Computed values

[DFT-r2SCAN] Ti₂SiC MAX phase(10-12) surface: work function = 3.33 eV
[DFT-r2SCAN] LiGeS (R-3m, no. 166): shear modulus = 27 GPa, modulus of elasticity in tension = 68 GPa
[DFT-HSE06] Sr₄AuAsS₂ (I4/mmm, no. 139): computed minimum direct band gap = 1.98 eV, computed E_gap with SO coupling = 1.51 eV
[DFT-r2SCAN] Zn₂₃Cr₇HfGeN₃₂ (Cm, no. 8): bulk modulus B = 164 GPa
[DFT-r2SCAN] TcSi₁₅N₃₂ (R-3, no. 148): bulk modulus B = 343 GPa
[r2SCAN+rVV10] Rb4Sc3Sb3Se8 (P-3m1), (01-16) surface: surface energy σ = 0.38 J m-2
[DFT-r2SCAN] Ti2TaMnCo4 (P4/mmm): largest local moment = 3.60 Bohr magnetons, Js = 0.85 T, magnitude of the spin polarisation of the Fermi-level density of states = 74 %, energy of the lowest non-ferromagnetic order relative to the ferromagnetic state = 43 meV per magnetic atom
[DFT-r2SCAN] GaNb₃O₆(0001) surface (P6₃/mcm, no. 193) (remark: on (0001), next to Ga): E_ads(dissociated H₂, adjacent fragments, r2SCAN) = 0.08 eV